DFT-r2SCAN run on tetragonal strontium orthostannate (#138), C-for-O substitution (site 1 of 3), 1/16 substitution finished: net spin magnetization integrated over the cell = 2 Bohr magnetons, maximum site-projected spin moment = 1.224 Bohr magnetons
r²SCAN+D3(BJ) run on rhombohedral IGZO (#160), Na-for-Ga substitution, 1/4 substitution finished: net spin magnetization integrated over the cell = 2 Bohr magnetons, maximum site-projected spin moment = 0.266 Bohr magnetons
DFT-r2SCAN run on monoclinic SrAgVO4 (#11), Ti-for-vanadium substitution, 1/4 substitution (remark: doubtful: it relaxed to a cell whose proportions differ from the given one's by over 8%) finished: net spin magnetization integrated over the cell = 1 Bohr magnetons, maximum site-projected spin moment = 0.305 Bohr magnetons
DFT-PBEsol run on tetragonal InAl4Sb5 (#119), neutral vacant Sb site (site 3 of 3), 30 atoms/cell (remark: doubtful) finished: net spin magnetization integrated over the cell = 0.499 Bohr magnetons, maximum site-projected spin moment = 0.058 Bohr magnetons